{"formula": "surface reaction N2H4(ads) → 2 NH2(ads) on Ru(0001) with 1.9 preadsorbed acetylacetonate ligands per nm²", "case": "1.59 nm² cell, acac: acetylacetonate", "xc": "harmonic transition-state theory on RPBE//rev-vdW-DF2", "remark": "any barrier to entering the layer is left out", "common logarithm of the reaction probability per surface collision from the gas phase at 300 °C, layer blocking not included": -0.3}
{"formula": "indium gallium zinc oxide", "sg": "P2/m, monoclinic", "case": "N_O–Vac_Ga pair, cations ordered, energetically most favourable configuration at each charge", "xc": "HSE06 hybrid DFT", "remark": "the pair may not be bound; the supercell may bias an open shell's anisotropy; not checked against measurements", "minimum principal component of the elastic dipole tensor, charge state -3, Fermi level at the valence band maximum (positive for expansion) [eV]": 4.9, "middle principal elastic dipole moment at charge -3, Fermi level at VBM (sign convention: positive expands the crystal) [eV]": 12.7, "largest eigenvalue of the defect force-dipole tensor at charge -3, with the Fermi level at the valence band edge (positive when the defect expands the lattice) [eV]": 20.5}
{"formula": "strained Si0.5Ge0.5(001)-(2×1):H, lattice-matched in plane to Si (−2.0%), with the reaction site excluded from the H coverage", "case": "reaction SiHCl3(g) → SiHCl2* + Cl* (dissociative adsorption) at the two atoms of one dimer (bare Si and bare Si), surface supercell of 2.36 nm²", "xc": "HSE06-D3(BJ)//r2SCAN+rVV10", "remark": "r2SCAN+rVV10 missed its lab check on barriers; one random arrangement of the alloy", "barrier height referenced to the adsorbed state [eV]": 0.24, "apparent barrier referenced to separated reactants [eV]": -0.36, "barrier for the reverse reaction [eV]": 2.28, "energetic span δE, max(Ej − Ei) with state j after state i [eV]": 0.24}
{"formula": "YCu2Si2", "sg": "I4/mmm, tetragonal", "case": "(111) surface orientation, [1-10] transport direction, no grain boundaries, purely diffuse surface scattering", "xc": "r2SCAN + a Boltzmann size-effect model", "remark": "not checked against measurements; its bulk resistivity comes from a calculation that missed its lab check", "film resistivity ρ at t = 5 nm, T = 295 K [μΩ-cm]": 22.1, "film resistivity ρ at t = 10 nm, T = 295 K [μΩ-cm]": 16.3, "film resistivity ρ at t = 20 nm, T = 295 K [μΩ-cm]": 13.1}
{"formula": "otherwise Cl-terminated Si(001)-(2×1)", "case": "reaction AsCl3(g) → AsCl2* + Cl* (dissociative adsorption) at the two atoms of one dimer (bare Si and bare Si), surface supercell of 2.36 nm²", "xc": "rev-vdW-DF2//r2SCAN+rVV10", "remark": "not checked against measurements", "E(product) − E(separated reactants) [eV]": -2.54}
{"formula": "tetragonal BaTiO3(001) thin film (space group P4mm) with gold (001) top and bottom electrodes shorted together", "case": "16 cation planes thick, ending in TiO2 below and BaO above, fcc Au strained to fit the film, abrupt single-domain model, polarized toward the top interface", "xc": "RPBE on r2SCAN+rVV10 geometries", "remark": "the same calculation in HSE06 missed its lab check; sensitive to the k-mesh; a band edge is near the Fermi level in r2SCAN+rVV10, so carriers may spill into the film", "electron barrier height for polarization directed away from the interface [eV]": 0.14, "electron injection barrier at the electrode to which the polarization points [eV]": 0.25, "hole barrier height for polarization directed away from the interface [eV]": 1.78, "p-type SBH (polarization into the interface) [eV]": 1.67}
{"formula": "amorphous SiBCN containing 8 atomic percent hydrogen (modeled as Si28B24N54C8H10)", "case": "one Kr atom, deepest energy well in a single cell, centered 3.08 Å from the closest atom of the undisturbed matrix, with a closest contact of 3.08 Å between Kr and H", "xc": "r2SCAN+rVV10", "remark": "not checked against measurements; the glass is a bond-switching model", "insertion energy (from the gas phase, negative when bound) [eV]": -0.43, "solution-energy zero-point correction ΔE_ZPE [eV]": 0.01}
{"formula": "Sr-doped antipolar orthorhombic Pbca ZrO2 with 3.12% Sr on the cation sites and 1.56% charge-compensating O vacancies on the O sites", "case": "in-plane cell vectors of the polar phase's (001) plane scaled by -2% biaxial strain, own orientation of lowest energy, one special quasi-random Zr31SrO63 cell", "xc": "r2SCAN+rVV10", "remark": "not checked against measurements", "pseudocubic lattice parameter, shortest axis [angstrom]": 4.965, "intermediate pseudocubic lattice parameter [angstrom]": 5.176, "longest cell edge in the pseudocubic setting [angstrom]": 5.283}
{"formula": "HfO2", "sg": "Pca21", "case": "vacancy of O next to a vacancy of O, charge +1, spin 1/2, on the O site with 3 Hf at a mean 2.10 Å and the O site with 4 Hf at a mean 2.18 Å, about C1 symmetry, nucleus: Hf with 6 O at 2.03 to 2.20 Å, 5.12 Å from the atom with the most spin", "xc": "DD-PBE0 on HSE06 geometries", "remark": "the electron may be partly the host's own", "Voronoi atomic spin population ρ [electrons]": 0.028}
{"formula": "Ir(EtCp)(cod) adsorbed on Al/Ir-terminated IrAl(110) precovered with 4.5 Al per nm²", "case": "1.79 nm² cell, cod: 1,5-cyclooctadiene", "xc": "optB88-vdW//rev-vdW-DF2", "remark": "the same calculation in rev-vdW-DF2 missed its lab check on clean surfaces; it binds differently on the clean surface", "shift in adsorption energy vs. the clean surface (positive if weaker) [eV]": -1.88}
{"formula": "Mo(110) with half a monolayer of O adsorbed at three-fold hollows in a (2×1) pattern", "case": "surface Mo atom (bonded to O and 10 Mo, and to 2 C of the adsorbate; 1.1 Å below the adsorbate-free surface's top heavy atom) beside intact adsorbed C2H4, adsorbed at a surface density of 0.89 × 10¹⁴ per cm²", "xc": "r2SCAN ΔSCF on r2SCAN+rVV10 geometries", "remark": "a bond of the surface opens", "Mo 3d5/2 core-level binding energy relative to EF (calibrated against one experimental peak) [eV]": 228.06, "Mo 3d5/2 chemical shift referenced to the substrate's own Mo 3d5/2 line [eV]": 0.17, "Mo 3d5/2 initial-state shift vs. the substrate line [eV]": 0.25, "relaxation contribution to the Mo 3d5/2 chemical shift with respect to the substrate peak [eV]": -0.08}
{"formula": "pristine tungsten (110) substrate", "case": "surface W atom (bonded to 10 W, and to C of the adsorbate; level with the adsorbate-free surface's top heavy atom; one of 2 alike) beside reacted HfCp2Me2 (split into C10H10Hf (on W) and 2 × CH3 (on W)), adsorbed at a surface density of 0.88 × 10¹⁴ per cm²", "xc": "r2SCAN on r2SCAN+rVV10 geometries", "remark": "other products may be lower", "atoms-in-molecules (AIM) charge on W in the ground state [e]": 0.23, "W Bader charge (core-hole state, incl. hole charge) [e]": -0.36}
{"formula": "amorphous InGaO_x (In/Ga = 3/1)", "case": "Ga atom (neighbours O at 1.85, 1.86 and 1.92 Å; H at 1.57 Å; nearest metal In at 3.15 Å; 1.57 Å from the defect) at an O vacancy holding one H (charge +1; as H on metal; the missing O was bonded to 2 In and 1 Ga; nearest metals Ga at 1.8 Å, In at 2.6 Å, In at 2.6 Å, Ga at 2.9 Å and In at 3.6 Å)", "xc": "HSE06 on r2SCAN geometries", "remark": "such values missed their lab check; a learned potential made the glass", "quadrupole interaction constant C_Q of the ⁷¹Ga nucleus [MHz]": -20.1, "asymmetry ηQ of the quadrupole coupling tensor": 0.85}
{"formula": "molybdenum monophosphide", "sg": "P-6m2, hexagonal", "case": "isolated 3.02 nm thick (0001) slab, 19 atomic planes, top and bottom surfaces terminated by molybdenum", "xc": "r2SCAN meta-GGA", "relaxed interlayer distance between layers 1 and 2 from the top [angstrom]": 1.392, "relaxed interlayer distance between layers 2 and 3 from the top [angstrom]": 1.686, "relaxed interlayer distance between layers 3 and 4 from the top [angstrom]": 1.575}
{"formula": "Rh(acac)(cod) adsorbed on Rh(111)", "case": "acac: acetylacetonate, cod: 1,5-cyclooctadiene", "xc": "optB88-vdW//rev-vdW-DF2", "remark": "the same calculation in rev-vdW-DF2 missed its lab check", "adsorption energy E_ads (negative = bound) [eV]": -2.74, "reaction energy to form it from solid rhodium and gaseous CH4, H2O and H2 [eV]": 10.59}
{"formula": "bare RuAl(110) surface", "case": "C atom (bonded to 3 H and C; one of 2 alike) of intact adsorbed HNEt2, adsorbed at a surface density of 1.00 × 10¹⁴ per cm²", "xc": "r2SCAN on r2SCAN+rVV10 geometries", "atoms-in-molecules (AIM) charge on C in the ground state [e]": 0.02, "C Bader charge (core-hole state, incl. hole charge) [e]": -1.10, "adsorbate's uptake of Bader electrons in response to core ionisation (overstates the charge transfer)": 0.41}
{"formula": "amorphous Si3N4 film surface with NH2 and NH site densities of 4.3 and 4.3 nm⁻², respectively", "case": "reaction [C4H7O2]* + MoCl5 → Cl* + [C4H7O2]MoCl4 at a full inhibitor layer of butanoic acid (bound by nPrCOOH + NH2* → C4H7O2* + NH3; 4.3 per nm²), supercell area of 1.16 nm²", "xc": "optB88-vdW//r2SCAN+rVV10", "remark": "not checked against measurements; a structure isn't fully relaxed; from a constrained structure, not a true saddle; its edge-sharing tetrahedra may be unusually reactive; one patch of a glass that a learned potential made; other bonds change too; the slab has a lower form", "transition-state energy referenced to the reactants at infinite separation [eV]": 3.58}
{"formula": "otherwise hydrogen-covered (000-1) face of 4H-SiC with bilayer steps", "case": "reaction SiCl4(g) → SiCl3* + Cl* (dissociative adsorption) at two neighbouring atoms of a step's edge (bare Si and bare Si), surface supercell of 2.62 nm²", "xc": "r2SCAN+rVV10", "remark": "its electronic state is in doubt", "zero-point correction to Ea from the adsorbed state [eV]": -0.03}
{"formula": "near-interface Si dangling bond (back bonds: 2 Si, 1 O) in SiO2 on Si(001)", "case": "1.2 Å into the Si from interface 1, total charge 0, reaction: Si-H + HF → Si-F + H2", "xc": "r2SCAN+rVV10", "remark": "one path at one site in one model; the reactants have a lower arrangement; not checked against measurements", "E(initial) w.r.t. isolated passivated site (q = 0) + gas-phase HF [eV]": -0.20}
{"formula": "iridium", "sg": "Fm-3m, cubic", "case": "Al randomly substituted for Ir, 5.8 for every 100 atomic sites of the perfect crystal", "xc": "r2SCAN on PBEsol geometries", "DOS at EF [states/(eV atom)]": 0.83}
{"formula": "baddeleyite (zirconium(IV) oxide)", "case": "N_O–H_i pair, charge -1, spin 1/2, on the O site with 3 Zr at a mean 2.09 Å, about C1 symmetry, nucleus: Zr with 7 O at 2.05 to 2.30 Å, 5.77 Å from the atom with the most spin", "xc": "PBEsol on HSE06 geometries", "remark": "hardly checked against measurements for such a metal; this charge is never the stable one; the orbital term is left out, and may be large; the isotropic part lacks core polarization", "⁹¹Zr dipolar hyperfine term T (A∥ = a_iso + 2T) [MHz]": 0.62}
{"formula": "fcc Cu(111) / Os2Al3-type Os2Al3(110) junction", "case": "lower crystal first, 12:2 ratio of surface cells, max. strain 2.3%, 12° between close-packed directions of adjacent crystals", "xc": "PBEsol + Landauer transport", "remark": "the same calculation in r2SCAN missed its lab check on sharp joins of pure metals; an idealized interface", "area-specific resistance [fΩ m²]": 2.41, "mean electron reflectance for upward incidence from the lower Cu [%]": 76.0, "mean reflection probability, electrons incident from upper Os2Al3 [%]": 53.2, "ballistic Landauer conductance per unit area [×10¹⁵ S/m²]": 0.2678}
{"formula": "H3O⁺-mediated Si–N bond hydrolysis in Si(NH2)3–NHSi(CH3)3 (SiCN cluster model) in aqueous solution", "case": "3 additional explicit water molecules, 1 M etchant, associative mechanism", "xc": "ωB97M-V/C-PCM//B3LYP-D4", "remark": "this method missed its lab check; the change with temperature is unreliable; probably overstates the barrier, as another protonated group would leave first; ωB97M-V's Si-N barriers are far below those from measured etch rates", "log10 of the pseudo-first-order Eyring rate constant per bond in s⁻¹ at 80 °C and 1 mol/L etchant": 4.9, "log10 of the pseudo-first-order Eyring rate constant per bond in s⁻¹ at 160 °C and 1 mol/L etchant": 6.2}
{"formula": "gas-phase reaction SiH3Br → SiH2 + HBr", "xc": "optB88-vdW//PBE0-D3(BJ)", "remark": "not checked against measurements", "molar enthalpy of reaction at 298 K [kJ mol⁻¹]": 304.5}